Calculated properties

Fe₂MnNi₅Pt₂ (P4/mmm) was studied in HSE (remark: doubtful: it relaxed to a cell whose proportions differ from the given one's by over 8%), where its density of states within about 0.4 eV of the Fermi level equals 0.379 states/eV per atom, its spin polarisation near the Fermi level equals -42.43 % and its largest spin moment on one atom equals 4.077 μB. Mg3Cu2Zn2P4 (P-3m1) was studied in HSE, where its density of states within about 0.4 eV of the Fermi level equals 0.021 states/eV per atom.